DFT results

Si_C near the 4H-SiC(1-100)/SiO2 interface, 2.1 Å into the 4H-SiC from interface 2, at a site bonded to 4 Si
functional: DFT-r2SCAN
remark: one site in one model; a metastable level in HSE06; the same calculation in HSE06 missed its lab check
+1/0 trap level above the valence band edge of 4H-SiC: 0.09 eV